{"formula": "orthorhombic Hf₄ZnGa₃", "sg": "Pmm2, #25", "xc": "r2SCAN meta-GGA", "CIELAB lightness L*": 71, "CIELAB a* (+ red, − green)": 5, "b* value": 11, "C* value in CIELAB color space": 12}
{"formula": "cubic NpRh₃", "sg": "Pm3̄m, #221", "xc": "r2SCAN meta-GGA", "CIELAB lightness L*": 80, "CIELAB a* (+ red, − green)": 2, "b* value": 13, "C* value in CIELAB color space": 13}
{"formula": "tetragonal NdAu₂Si₂", "sg": "I4/mmm, #139", "xc": "r2SCAN meta-GGA", "CIELAB lightness L*": 76, "CIELAB a* (+ red, − green)": 1, "b* value": -1, "C* value in CIELAB color space": 1}
{"formula": "rhombohedral CaHfAsP", "sg": "R3m, #160", "xc": "r2SCAN meta-GGA", "CIELAB lightness L*": 73, "CIELAB a* (+ red, − green)": -5, "b* value": 19, "C* value in CIELAB color space": 20}
{"formula": "trigonal LaScIr₂Ga₂", "sg": "P3̄m1, #164", "xc": "r2SCAN meta-GGA", "CIELAB lightness L*": 81, "CIELAB a* (+ red, − green)": -4, "b* value": 7, "C* value in CIELAB color space": 8}
{"formula": "orthorhombic NiSnTe", "sg": "Pmn2₁, #31", "xc": "r2SCAN meta-GGA", "CIELAB lightness L*": 81, "CIELAB a* (+ red, − green)": 4, "b* value": 1, "C* value in CIELAB color space": 4}
{"formula": "orthorhombic LaNi₂In₅", "sg": "Immm, #71", "xc": "r2SCAN meta-GGA", "CIELAB lightness L*": 78, "CIELAB a* (+ red, − green)": 4, "b* value": -3, "C* value in CIELAB color space": 5}
{"formula": "SrPt3Ge2", "sg": "P6/mmm", "xc": "r2SCAN meta-GGA", "CIELAB lightness L*": 80, "CIELAB a* (+ red, − green)": 0.00, "b* value": 13, "C* value in CIELAB color space": 13}
{"formula": "rhombohedral Nb₂V₃Ni", "sg": "R3̄m, #166", "xc": "r2SCAN meta-GGA", "CIELAB lightness L*": 83, "CIELAB a* (+ red, − green)": -2, "b* value": 4, "C* value in CIELAB color space": 4}
{"formula": "monoclinic HfZn₂Al₅", "sg": "C2/m, #12", "xc": "r2SCAN meta-GGA", "CIELAB lightness L*": 85, "CIELAB a* (+ red, − green)": 0.00, "b* value": 0.00, "C* value in CIELAB color space": 1}
{"formula": "cubic CoIrZnGe", "sg": "F4̄3m, #216", "xc": "r2SCAN meta-GGA", "CIELAB lightness L*": 80, "CIELAB a* (+ red, − green)": 1, "b* value": 7, "C* value in CIELAB color space": 7}
{"formula": "orthorhombic Mg₃Rh₂Ga₃", "sg": "Cmcm, #63", "xc": "r2SCAN meta-GGA", "CIELAB lightness L*": 77, "CIELAB a* (+ red, − green)": 2, "b* value": -1, "C* value in CIELAB color space": 2}
{"formula": "tetragonal Pt₅Ag", "sg": "P4/mmm, #123", "xc": "r2SCAN meta-GGA", "CIELAB lightness L*": 88, "CIELAB a* (+ red, − green)": 0.00, "b* value": 4, "C* value in CIELAB color space": 4}
{"formula": "TiNi9Al2", "sg": "P4/mmm", "xc": "r2SCAN meta-GGA", "CIELAB lightness L*": 85, "CIELAB a* (+ red, − green)": 1, "b* value": 3, "C* value in CIELAB color space": 3}
{"formula": "Ce2OsN3", "sg": "Immm", "xc": "r2SCAN meta-GGA", "CIELAB lightness L*": 76, "CIELAB a* (+ red, − green)": 0.00, "b* value": 22, "C* value in CIELAB color space": 22}
{"formula": "DyNiSn", "sg": "P-62m", "xc": "r2SCAN meta-GGA", "CIELAB lightness L*": 75, "CIELAB a* (+ red, − green)": 7, "b* value": 4, "C* value in CIELAB color space": 8}